First-principles data

* substitutional silicon at the Hf site in the 180° polarization domain wall lying on (100) in Pca2_1 HfO2, DW type: tetragonal pattern conserved with no polar-layer offset, charge: 0, defect position in nonpolar parent cell: (0.5, 0, 0.5), DW area per defect: 51 Å²: r²SCAN+rVV10 shortest Si bond length at the most stable site at the domain wall 1.67 Å, Bader charge on Si at the lowest-energy domain-wall site 3.30 e, minimum Si bond length in the lower-energy domain 1.70 Å, Bader charge on Si in the energetically favored domain 3.28 e